Compound  Case  Functional  Remark  Result
adsorbate-free Cu(111)  C atom (bonded to 3 H and Si; one of 2 alike) of intact adsorbed SiMe2(OMe)2, areal coverage of 1.14 per square nanometer  RPBE ΔSCF on r²SCAN+rVV10 geometries  its lab check passed, but had no case like this; the hole is probably overscreened in this small cell  EB(C 1s) (EF = 0, calibrated to one experimental line) 284.87 eV
adsorbate-free Mo(110)  C atom (in C2H6N; bonded to 3 H and N; one of 2 alike) of reacted W(NtBu)2(NMe2)2 (split into C10H24N3W (on Mo) and C2H6N (on Mo)), areal coverage of 0.65 per square nanometer  RPBE ΔSCF on r²SCAN+rVV10 geometries  its lab check passed, but had no case like this; other products may be lower  EB(C 1s) (EF = 0, calibrated to one experimental line) 285.44 eV
(101) surface of α-cristobalite SiO₂ with a single-silanol density of 4.9 nm⁻²  C atom (bonded to 3 H and C; 1.4 Å above the adsorbate-free surface's top heavy atom) of intact adsorbed AlEt2Cl, areal coverage of 0.61 per square nanometer  PBEsol ΔSCF on r²SCAN+rVV10 geometries  its lab check passed, but had no case like this  EB(C 1s) (adsorbate-free surface E_vac = 0, calibrated to one experimental line) 289.88 eV
hydroxylated m-HfO₂(1̄11) termination (per nm²: 2.3 terminal OH, 2.3 μ-OH, 2.3 H₂O)  C atom (bonded to 2 C and N) of intact adsorbed aniline, areal coverage of 0.76 per square nanometer  PBEsol ΔSCF on r²SCAN+rVV10 geometries  its lab check passed, but had no case like this  EB(C 1s) (adsorbate-free surface E_vac = 0, calibrated to one experimental line) 291.04 eV
hydroxylated α-Al₂O₃(0001) termination with 15.3 μ-OH/nm²  C atom (bonded to 2 H and 2 C; one of 2 alike) of intact adsorbed Mg(EtCp)2, areal coverage of 0.73 per square nanometer  PBEsol ΔSCF on r²SCAN+rVV10 geometries  its lab check passed, but had no case like this; partly dissociated, with a bond stretched by over 18%  EB(C 1s) (adsorbate-free surface E_vac = 0, calibrated to one experimental line) 288.22 eV
β-Si3N4(0001) with 6.0 NH2 and 6.0 NH per nm²  C atom (in C5H4F3O2, which has no bond to the surface; bonded to H and 2 C) of reacted trifluoroacetylacetone (enol) (split into C5H4F3O2 (with no bond to the surface) and H (on N)), coverage 0.67 per nm²  r²SCAN ΔSCF on r²SCAN+rVV10 geometries  its lab check passed, but had no case like this; other products may be lower  EB(C 1s) (adsorbate-free surface E_vac = 0, calibrated to one experimental line) 288.08 eV
silicon (100) surface in the 2×1 reconstruction with one fluorine atom bonded to each dimer atom  C atom (bonded to 3 H and N; one of 8 alike) of intact adsorbed Ti(NMe2)4, areal coverage of 0.85 per square nanometer  PBEsol ΔSCF on r²SCAN+rVV10 geometries  its lab check passed, but had no case like this; partly dissociated, with a bond stretched by over 18%; at best metastable, as a reacted form is lower  EB(C 1s) (adsorbate-free surface E_vac = 0, calibrated to one experimental line) 291.73 eV
bare AlN(10-10)  C atom (bonded to 3 H and C; one of 3 alike) of intact adsorbed GaEt3, coverage 1.08 per nm²  r²SCAN ΔSCF on r²SCAN+rVV10 geometries  its lab check passed, but had no case like this; at best metastable, as a reacted form is lower  EB(C 1s) (adsorbate-free surface E_vac = 0, calibrated to one experimental line) 290.16 eV